Computed values

[r2SCAN] ZrVGe (space group I4/mmm), neutral Ge vacancy, Ge-rich: defect formation energy (no ionic relaxation) = 4.10 eV, ΔM_tot = 0.0 μB
[r2SCAN] Y(SeO₃)F (space group No. 11), small electron polaron: trapping energy = 1.41 eV, trap level below the conduction band edge = 3.78 eV, strain energy of the distorted lattice = 2.37 eV, hopping energy barrier E_hop = 0.76 eV